First-principles data

cubic perovskite BiAlO3 (Pm-3m), pressure: 6 GPa by HSE06@PBE -> calculated smallest direct gap 3.059 eV
anatase (titanium dioxide), uniaxially strained by -1% along [001] by DFT-PBE -> calculated smallest direct gap 2.500 eV [measured: unstrained TiO2 (anatase, I41/amd): smallest direct gap = 3.5 eV]
chalcopyrite copper gallium diselenide (I-42d), pressure: 6 GPa by DFT (LDA) -> calculated smallest direct gap 0.343 eV [measured: CuGaSe2 (chalcopyrite, I-42d) at ambient pressure: band gap = 1.68 eV]
BaSrZr2O6 (Amm2) by DFT-r2SCAN -> calculated smallest direct gap 4.174 eV
zinc-blende gallium phosphide (F-43m), pressure: 3 GPa by PBE0@PBE -> calculated smallest direct gap 3.809 eV [measured: GaP (zincblende, F-43m) at ambient pressure: smallest direct gap = 2.78 eV (300 K)]
Si5GeN8 (Pm), uniaxially strained by +1.5% along [100] by HSE06@PBE -> calculated smallest direct gap 5.643 eV
SnGeO2 (P4mm) by DFT-PBE -> calculated smallest direct gap 1.827 eV
HfTiN2F2 (P-4m2) by DFT-PBEsol -> calculated smallest direct gap 2.370 eV